First-principles data

PET-OMat-S (machine-learned potential) run on hexagonal Sn3Rh2RuMg3 (P-62m) finished: E_form = -0.37 eV/atom
DFT-PBEsol run on monoclinic In2PdSc (110) surface (C2/m), 9.0-Å-thick slab finished: work function φ = 4.02 eV
PET-OMat-S (machine-learned potential) run on tetragonal CoRh (110) surface (P4/mmm), 9.2-Å-thick slab finished: surface energy = 2.30 J m⁻²
DFT-PBEsol run on tetragonal Ti4O5 (I4/m), tantalum dopant on a titanium site, 25% Ta doping finished: N(E) within ~0.4 eV of E_F = 0.434 states/eV per atom
DFT-PBEsol run on tetragonal CoIrTiGe (100) surface (I-4m2), 9.6-Å-thick slab finished: surface energy = 2.44 J m⁻²
MACE-MPA-0 (machine-learned potential) run on ScTaN2 (P63/mmc) finished: mean atomic volume = 10.8 Å3/atom
DFT-PBEsol run on orthorhombic BiRh2La5 (Fmmm), antimony dopant on a bismuth site, site fraction 1/4 finished: calculated E_gap (HOMO-LUMO) = 0.000 eV
TM run on monoclinic IrAsTe (001) surface (P21/c), 15.5-Å-thick slab (remark: doubtful: it includes the strain energy of another functional's geometry) finished: surface energy = 1.10 J m⁻²